Simulation summary

Calculations on hexagonal Au-Ni-In compound AuNiIn (space group P63/mmc, no. 194) with GGA-PBEsol yield a crystallographic density Dx of 13.01 g/cm³, a nearest-neighbor distance averaged over all atoms of 2.632 Å, a lattice parameter a of 4.447 Å, a lattice parameter c of 5.523 Å and an average nearest-neighbor distance at the 11-coordinate Ni site of 2.792 Å.

With GGA-PBE, we obtain for tetragonal barium lead hafnium oxide BaPbHf2O6 (space group P4/mmm, no. 123) a crystallographic density Dx of 9.090 g/cm³, a nearest-neighbor distance averaged over all atoms of 2.257 Å, a lattice parameter a of 4.177 Å, a lattice parameter c of 8.349 Å and an average nearest-neighbor distance at the 6-coordinate Hf site of 2.088 Å.

Calculations on tetragonal titanium niobium nitride TiNb2N3 (space group P4/mmm, no. 123) with r²SCAN yield a crystallographic density Dx of 7.359 g/cm³, a nearest-neighbor distance averaged over all atoms of 2.156 Å, a lattice parameter a of 3.086 Å, a lattice parameter c of 13.07 Å and an average nearest-neighbor distance at the 6-coordinate Ti site of 2.169 Å.

Calculations on orthorhombic hafnium molybdenum nitride Hf3MoN4 (space group Cmmm, no. 65) with GGA-PBEsol yield a crystallographic density Dx of 12.93 g/cm³, a nearest-neighbor distance averaged over all atoms of 2.209 Å, a lattice parameter a of 6.260 Å, a b-axis length of 8.912 Å, a lattice parameter c of 3.165 Å and an average nearest-neighbor distance at the 6-coordinate Hf site of 2.217 Å.

Calculations on trigonal zinc tin nitride ZnSnN2 (space group P3m1, no. 156) with GGA-PBE yield a crystallographic density Dx of 6.256 g/cm³, a nearest-neighbor distance averaged over all atoms of 2.065 Å, a lattice parameter a of 3.424 Å, a lattice parameter c of 5.544 Å and a mean distance between the Sn site and its first-shell neighbors of 2.039 Å.

Calculations on cubic silver indium iron oxide AgInFe4O8 (space group F-43m, no. 216) with GGA-PBEsol (remark: not the ground state) yield a crystallographic density Dx of 5.940 g/cm³, a nearest-neighbor distance averaged over all atoms of 2.029 Å, a lattice parameter a of 8.626 Å and an average nearest-neighbor distance at the 4-coordinate Ag site of 2.129 Å.

Calculations on trigonal tungsten vanadium sulfide WVS4 (space group P-3m1, no. 164) with PBE+D3(BJ) yield a crystallographic density Dx of 5.918 g/cm³, a nearest-neighbor distance averaged over all atoms of 2.376 Å, a lattice parameter a of 3.149 Å, a lattice parameter c of 23.71 Å and an average nearest-neighbor distance at the 6-coordinate W site of 2.406 Å.

With GGA-PBEsol, we obtain for cubic BaSrPbZrO6 (space group F-43m, no. 216) a crystallographic density Dx of 6.915 g/cm³, a nearest-neighbor distance averaged over all atoms of 2.254 Å, a lattice parameter a of 8.410 Å and an average nearest-neighbor distance at the 6-coordinate Pb site of 2.141 Å.